Computed values

Formula; Symmetry; Functional; Shear sound speed (polycrystalline) [km/s]; Debye temperature derived from elastic moduli [K]
trigonal C₂In₂Mn₃V; P3m1, no. 156; GGA-PBEsol; 3.413; 487.8
La5Si2O12; C2/m; GGA-PBEsol; 3.082; 426.2
RuRh2In2Ga; I4/mmm; PET-OMat-S (machine-learned potential); 2.380; 315.5
tetragonal Al₂Ga₂In₃P₇; I4̄m2, no. 119; GGA-PBEsol; 3.170; 373.1
monoclinic Lu₂NbSe₈Ta; C2, no. 5; PET-OMat-S (machine-learned potential); 1.883; 216.1
Na2YAuI5Br; P1; GGA-PBEsol; 0.921; 93.14
monoclinic AlGaInN₄Y; Pm, no. 6; PET-OMAD-S (machine-learned potential); 3.103; 435.6
orthorhombic Ca₂O₃Zn; Immm, no. 71; GGA-PBEsol; 3.593; 512.2
monoclinic Bi₃Cs₃SSe₅; Cm, no. 8; PET-OMAD-S (machine-learned potential); 1.670; 173.6
orthorhombic MoNb₃W; Cmcm, no. 63; PET-OMAD-S (machine-learned potential); 2.218; 291.6
monoclinic CaSe₄SnSr₂; P2/m, no. 10; GGA-PBEsol; 2.446; 266.3
monoclinic As₃Ga₂Na₆P; Cm, no. 8; GGA-PBEsol; 1.824; 210.6